Q: What does RPBE + Boltzmann transport give for PbHf2C in P6_3/mmc (remark: the same calculation in r2SCAN missed its lab check)?
A: The phonon-limited resistivity at 295 K (along a) is 12.6 μΩ cm, the phonon-limited resistivity at 295 K (along c) is 59.6 μΩ cm and the phonon-limited resistivity at 295 K (averaged over directions) is 17.1 μΩ cm.

Task: estimate the r²SCAN+rVV10//rev-vdW-DF2 result for an adlayer of MoCp on Mo(321) (slab cell with a surface area of 1.67 nm²) (remark: not checked against measurements; at best metastable in rev-vdW-DF2; a forced packing, past saturation).
Answer: mean formation energy per adsorbate (5.4 per nm², against Mo(s), CH4(g) and H2(g)) 6.59 eV

Task: estimate the HSE06 + Boltzmann transport with a constant relaxation time result for Heusler LiPd2Ge in Fm-3m (r2SCAN structure) (remark: the same calculation in r2SCAN missed its lab check on Hall coefficients for a constant mean free path; the lattice has imaginary phonons at 295 K in one or more functionals).
Answer: ordinary weak-field Hall coefficient at 295 K (negative if electron-like) 0.309 ×10⁻¹⁰ m³/C

Task: estimate the r²SCAN result for Mn occupying W sites at the coincidence-lattice interface of tetragonal WSi2(110) against Ti-terminated TiN(111) (areal solute density 1/0.71 nm⁻², commensurate 4:9 surface cells, θ = 0.2°, ε(TiN) = 1.2%, 0.4%) (remark: this method missed its lab check; an idealized interface, with no sites tried inside the TiN; the conductor would break within itself first).
Answer: Rice-Wang change in the work of separation per solute atom (negative if embrittling) (solute on the TiN fracture surface) 1.47 eV and change in the work of separation per area (solute on the TiN fracture surface) 0.33 J/m²

Task: estimate the harmonic transition-state theory on RPBE//rev-vdW-DF2 result for the conversion of Pt(CH2CHCH2)2* + H* into Pt(CH2CHCH2)* + CH3CHCH2* on the Si-terminated PtSi(011) slab (bulk cell with b < a < c) (remark: the saddle is only one stage's, and another may be higher; DFT didn't follow the whole path).
Answer: log10 of the forward rate constant in s⁻¹ (200 °C, per site at unit coverages) -6.9, log10 of the forward rate constant in s⁻¹ (300 °C, per site at unit coverages) -3.5, log10 of the forward rate constant in s⁻¹ (400 °C, per site at unit coverages) -1.0 and log10 of the backward rate constant in s⁻¹ (300 °C, per site at unit coverages) -4.4

Task: estimate the r²SCAN+rVV10 result for a 6-layer stack of BN in Ab Bc Ab Bc Ab Bc stacking (sites labeled bottom to top, uppercase for anions and lowercase for cations) (remark: not checked against measurements).
Answer: share of the conduction band minimum on layer 5 from the bottom 12 % and share of the conduction band minimum on layer 6 from the bottom 4 %

Task: estimate the rev-vdW-DF2//r²SCAN+rVV10 result for CF on fluorinated alpha-Al2O3(0001) with 15.3 bridge-bonded F per nm² (molecularly adsorbed at 0.73 per nm²) (remark: not checked against measurements; at best metastable, as a reacted form is lower in r2SCAN+rVV10).
Answer: adsorption energy (negative if bound) -0.11 eV

Task: estimate the HSE result for Ti_{Si} in Si2N2O in Cmc2_1 (charge -2, spin 1, about C1 symmetry, nucleus: Si with 3 N at 1.64 to 1.75 Å and 1 O at 1.65 Å, 3.13 Å from the atom with the most spin) (remark: this charge is never the stable one; the ground state is unsure; the isotropic part lacks core polarization).
Answer: isotropic ²⁹Si hyperfine coupling a -16.2 MHz and axial ²⁹Si hyperfine coupling b (A∥ = a + 2b) 0.52 MHz

Q: What does r²SCAN give for Cu in Fm-3m (tensile loading in the [210] direction, uniaxial stress state) (remark: not checked against measurements)?
A: The engineering tensile strain at the peak stress is 7.5 %.

Q: What does LAK + defect scattering theory give for Pt_{Si} in WSi2 in I4/mmm (remark: not checked against measurements; only the initial slope, as a whole at.% may add far less; may not be converged with the cell's size)?
A: The residual resistivity in the dilute limit (averaged over directions) is 181 μΩ cm per at.%.

Q: What does LC-ωPBE-D3(BJ)/SMD//B3LYP-D4 give for the aqueous cleavage of the Si-H bond of Si(OSiH3)3-H (a cluster model of silicon's native oxide) by F⁻ with NH4⁺ (associative reaction path, 1 M etchant as a preformed complex, 3 added explicit waters) (remark: this method missed its lab check)?
A: The Gibbs energy of the reactant complex relative to the separated reactants (25 °C) is 26.2 kJ/mol, the Gibbs energy of the first transition state relative to the separated reactants (Si-F forms, 25 °C) is 40.5 kJ/mol, the Gibbs energy of the intermediate relative to the separated reactants (adduct, 25 °C) is 34.3 kJ/mol, the Gibbs energy of the second transition state relative to the separated reactants (Si-H breaks and 2 H transfers, 25 °C) is 81.7 kJ/mol and the Gibbs energy of the product complex relative to the separated reactants (25 °C) is -49.7 kJ/mol.

Task: estimate the r²SCAN+rVV10 result for a supported Pt_6 cluster on bare θ-TaN(0001), Ta-terminated (unreacted adsorbed state) (remark: this method missed its lab check; a larger cell may hold a lower, longer shape; the program warned about an electronic state; the slab's magnetism may be an artefact).
Answer: energy of the heaped or upright form less the flat-lying form 2.54 eV

Task: estimate the B2GP-PLYP-D3(BJ)//ωB97X-D3(BJ) result for the gas-phase dissociation Nb(NtBu)Br3 → Nb(NtBu)Br2 + Br (remark: not checked against measurements).
Answer: bond dissociation energy at 0 K 4.13 eV

Task: estimate the r²SCAN + Boltzmann transport result for Pt2Si in I4/mmm (remark: this method missed its lab check).
Answer: phonon-limited resistivity at 373 K (along a) 5.97 μΩ cm, phonon-limited resistivity at 373 K (along c) 4.37 μΩ cm and phonon-limited resistivity at 373 K (averaged over directions) 5.32 μΩ cm

Q: What does RPBE//rev-vdW-DF2 give for SiHBr3* dissociation to SiBr3* + H* at the (110) surface of tungsten (remark: it probably has a faster way to split; the saddle is mainly another motion than the bond's breaking; the top lies below the separated reactants or products)?
A: The energy of the transition state relative to the gas-phase reactant is 0.22 eV.

Q: What does ωB97M-V//ωB97X-D3(BJ) give for the gas-phase dissociative ionization e⁻ + GeH2(NCMe) → GeH(NCMe) + H⁺ + 2 e⁻ (NCMe: acetonitrile) (remark: not checked against measurements)?
A: The thermochemical threshold energy at 0 K is 16.38 eV.